Computed values

H4MgNa2O8S2 [P-1], As substitutional on O (site 4 of 4), 1 in every 16 substituted
functional: PBEsol+SOC
net magnetic moment of the simulation cell (spin only): 0.995 μ_B
highest spin moment of any atom: 0.317 μ_B
maximum absolute m_orb over all atomic sites: 0.015 μ_B

rock-salt CaO [Fm-3m], Ge substituting for O, 6.25% Ge
functional: TM
net magnetic moment of the simulation cell (spin only): 2 μ_B
highest spin moment of any atom: 0.699 μ_B

wolframite-type GaO4Ta [P2/c], Zn substitutional on Ta, 1 in every 4 substituted
functional: r²SCAN-L
net magnetic moment of the simulation cell (spin only): 3 μ_B
highest spin moment of any atom: 0.622 μ_B

AlF3H2O2Pb [P-1], neutral interstitial F, calculated in a cell of 36 atoms
functional: r²SCAN+rVV10
net magnetic moment of the simulation cell (spin only): 1 μ_B
highest spin moment of any atom: 0.185 μ_B

CdO [I4/m], neutral Cd vacancy, 24-atom cell
functional: GGA-PBEsol
net magnetic moment of the simulation cell (spin only): 2 μ_B
highest spin moment of any atom: 0.456 μ_B

GaIn3O6 [R-3], Mg substitutional on Ga (site 1 of 2), 1 in every 4 substituted
functional: GGA-PBEsol
net magnetic moment of the simulation cell (spin only): 1 μ_B
highest spin moment of any atom: 0.056 μ_B

In6P2As3Sb [P-4m2], Sn substituting for Sb, 1 in 4
functional: GGA-PBEsol
remark: doubtful
net magnetic moment of the simulation cell (spin only): 0.257 μ_B
highest spin moment of any atom: 0.048 μ_B

Ba2BiNbO6 [R3], neutral Ba monovacancy (site 1 of 2), calculated in a cell of 30 atoms
functional: DFT-LDA
remark: doubtful
net magnetic moment of the simulation cell (spin only): 0.000 μ_B

InAl4PAs4 [R3m], Ge substituting for As (site 3 of 4), 1 in 16
functional: MVS
remark: doubtful: the moment doesn't fit the electron count, so bands are partly filled on this k-mesh
net magnetic moment of the simulation cell (spin only): 0.608 μ_B
highest spin moment of any atom: 0.091 μ_B

MgCu2SiS4 [Pmn21], Cr substituting for Cu, 1 in 8
functional: r2SCAN meta-GGA
net magnetic moment of the simulation cell (spin only): 5 μ_B
highest spin moment of any atom: 3.875 μ_B

Ag2CdGa2S8Zn3 [P1], Cl substitutional on S (site 2 of 8), 1 in every 16 substituted
functional: GGA-PBEsol
net magnetic moment of the simulation cell (spin only): 0.926 μ_B
highest spin moment of any atom: 0.213 μ_B

wolframite-type NbO4Sc, Zn substitutional on Sc, 1 in every 8 substituted
functional: r2SCAN meta-GGA
net magnetic moment of the simulation cell (spin only): 1 μ_B
highest spin moment of any atom: 0.083 μ_B

Ge9SiSn2 [P3m1], Ga substitutional on Ge (site 7 of 9), 1 in every 36 substituted
functional: DFT-LDA
remark: doubtful
net magnetic moment of the simulation cell (spin only): 0.003 μ_B
highest spin moment of any atom: 0.000 μ_B

Cr2GeO6Zn [R3], Sn substitutional on Ge, 1 in every 4 substituted
functional: GGA-PBEsol
net magnetic moment of the simulation cell (spin only): 24 μ_B
highest spin moment of any atom: 2.542 μ_B

Ni3Y [C2/m], Ta substitutional on Y (16-fold site), 1 in every 9 substituted
functional: GGA-PBEsol
remark: doubtful: two programs disagree under PBEsol
net magnetic moment of the simulation cell (spin only): 0.004 μ_B

Ca2TeF2 [I4/mmm], La substituting for Ca, 1 in 10
functional: r2SCAN meta-GGA
net magnetic moment of the simulation cell (spin only): 1 μ_B
highest spin moment of any atom: 0.219 μ_B

AlAs4Ga3 [Pmm2], neutral antisite Al on the As sublattice (next to 2 Al and 2 Ga), calculated in a cell of 32 atoms
functional: LAK
remark: doubtful: the moment doesn't fit the electron count, so bands are partly filled on this k-mesh
net magnetic moment of the simulation cell (spin only): 0.889 μ_B
highest spin moment of any atom: 0.085 μ_B

SrGe2O5 [P-1], Al substituting for Ge (site 1 of 3), 1 in 8
functional: r2SCAN meta-GGA
net magnetic moment of the simulation cell (spin only): 1 μ_B
highest spin moment of any atom: 0.292 μ_B

monoclinic Ga2S3 [Cc], Se substitutional on Ga (site 2 of 2), 8.33% Se doping
functional: GGA-PBEsol
net magnetic moment of the simulation cell (spin only): 1 μ_B
highest spin moment of any atom: 0.196 μ_B

CoGeLiZr [F-43m], neutral antisite Ge on the Li sublattice, calculated in a cell of 32 atoms
functional: r2SCAN meta-GGA
net magnetic moment of the simulation cell (spin only): 1 μ_B
highest spin moment of any atom: 0.222 μ_B

As2Cd [I4122], Nb substitutional on Cd, 1 in every 8 substituted
functional: GGA-PBEsol
net magnetic moment of the simulation cell (spin only): 1.008 μ_B
highest spin moment of any atom: 0.648 μ_B

C15 Al2Pu, Hf substitutional on Pu, 1 in every 16 substituted
functional: GAM
net magnetic moment of the simulation cell (spin only): 6.024 μ_B
highest spin moment of any atom: 5.326 μ_B

GeIKO6 [P312], neutral antisite I on the Ge sublattice, calculated in a cell of 54 atoms
functional: GAM
remark: doubtful: the moment doesn't fit the electron count, so bands are partly filled on this k-mesh
net magnetic moment of the simulation cell (spin only): 0.694 μ_B
highest spin moment of any atom: 0.035 μ_B

Ni6PdW [P4/mmm], neutral Ni monovacancy (next to 8 Ni and 4 Pd), calculated in a cell of 32 atoms
functional: GGA-PBEsol
remark: doubtful
net magnetic moment of the simulation cell (spin only): 1.256 μ_B